According to DFT-r2SCAN, hexagonal AlGaPt2Mg4 (P-6m2) has an electrons per atom (filled shells, Pt 5d) of 9.2, a band centre from the Fermi level (filled shells, Pt 5d) of -3.80 eV, an electrons per atom (filled shells, Ga 4s) of 1.5, a band centre from the Fermi level (filled shells, Ga 4s) of -6.68 eV, an electrons per atom (filled shells, Ga 4p) of 3.0 and a band centre from the Fermi level (filled shells, Ga 4p) of -3.05 eV.

According to r2SCAN+rVV10, monoclinic NpLaRb2S4 (P2/m) has an electrons per atom (filled shells, Rb 4p) of 6.0, a band centre from the valence band top (filled shells, Rb 4p) of -11.71 eV, an electrons per atom (filled shells, La 5d) of 1.7, an electrons per atom (filled shells, La 4f) of 0.2, a band centre from the valence band top (filled shells, La 4f) of -2.46 eV and an electrons per atom (filled shells, Np 6d) of 1.8.